monoclinic GdIn23As8Se24 (No. 8)
functional: r2SCAN+rVV10
G: 15 GPa
E-modulus: 40 GPa

orthorhombic Ti3Rh2AgAu (No. 65)
functional: DFT (r2SCAN)
G: 55 GPa
E-modulus: 148 GPa

monoclinic Co19Si8B4 (No. 5)
functional: DFT (r2SCAN)
G: 106 GPa
E-modulus: 277 GPa

triclinic MgVO3 (No. 2)
functional: DFT (r2SCAN)
G: 89 GPa
E-modulus: 228 GPa

Th9O10Te8 (I4/mmm)
functional: r2SCAN+rVV10
G: 49 GPa
E-modulus: 119 GPa

tetragonal Ga4SnSb2Te (No. 121)
functional: r2SCAN+rVV10
G: 30 GPa
E-modulus: 76 GPa

ZnBeS2 (Pmc21)
functional: r2SCAN+rVV10
G: 48 GPa
E-modulus: 122 GPa

La2AlRhO6 (P21/c)
functional: DFT (r2SCAN)
G: 91 GPa
E-modulus: 235 GPa

tetragonal PdAu17Al36 (No. 123)
functional: DFT (r2SCAN)
G: 45 GPa
E-modulus: 121 GPa

monoclinic BiInS3 (No. 6)
functional: r2SCAN+rVV10
G: 11 GPa
E-modulus: 30 GPa

monoclinic In3Ga3As2Se6 (No. 3)
functional: r2SCAN+rVV10
G: 20 GPa
E-modulus: 50 GPa

tetragonal Pb3SnTe4 (No. 123)
functional: r2SCAN+rVV10
G: 28 GPa
E-modulus: 70 GPa

YHf4N6 (Cmcm)
functional: DFT (r2SCAN)
G: 140 GPa
E-modulus: 349 GPa

trigonal Pd5Te6 (No. 162)
functional: DFT (r2SCAN)
G: 21 GPa
E-modulus: 59 GPa

hexagonal Zr4GaPbC2 (No. 187)
functional: DFT (r2SCAN)
G: 89 GPa
E-modulus: 219 GPa

cubic Ba2AgBiO6 (No. 225)
functional: DFT (r2SCAN)
G: 32 GPa
E-modulus: 88 GPa

rhombohedral BiIrMo3O12 (No. 148)
functional: DFT (r2SCAN)
G: 14 GPa
E-modulus: 34 GPa

Ta8Au3C4 (P-3m1)
functional: DFT (r2SCAN)
G: 104 GPa
E-modulus: 273 GPa

rhombohedral ScHf6Pt7Ge7 (No. 146)
functional: DFT (r2SCAN)
G: 50 GPa
E-modulus: 136 GPa

Mg2Fe3Ni9P7 (P21/m)
functional: DFT (r2SCAN)
G: 64 GPa
E-modulus: 169 GPa

cubic ZrCu4Cd (No. 216)
functional: DFT (r2SCAN)
G: 69 GPa
E-modulus: 177 GPa

rhombohedral K2La5In2Te6 (No. 166)
functional: r2SCAN+rVV10
G: 19 GPa
E-modulus: 49 GPa

hexagonal Zr5Sb4 (No. 193)
functional: DFT (r2SCAN)
G: 51 GPa
E-modulus: 133 GPa

tetragonal Zn2TeSe (No. 122)
functional: r2SCAN+rVV10
G: 27 GPa
E-modulus: 71 GPa

trigonal RbK2In3O6 (No. 164)
functional: DFT (r2SCAN)
G: 53 GPa
E-modulus: 136 GPa

monoclinic LiNbO2F2 (No. 14)
functional: r2SCAN+rVV10
G: 40 GPa
E-modulus: 100 GPa

cubic NbRu3Ga4 (No. 229)
functional: DFT (r2SCAN)
G: 59 GPa
E-modulus: 160 GPa

cubic Sc3Hf3Ru8Bi2 (No. 221)
functional: DFT-PBEsol
G: 92 GPa
E-modulus: 238 GPa

Zr15WN16 (P-6m2)
functional: DFT (r2SCAN)
G: 167 GPa
E-modulus: 414 GPa

rhombohedral In2SiB6O12 (No. 148)
functional: DFT (r2SCAN)
G: 29 GPa
E-modulus: 72 GPa

rhombohedral CdIn4Sb4Se (No. 160)
functional: r2SCAN+rVV10
G: 21 GPa
E-modulus: 54 GPa

cubic Ni3Se4 (No. 227)
functional: DFT (r2SCAN)
G: 36 GPa
E-modulus: 95 GPa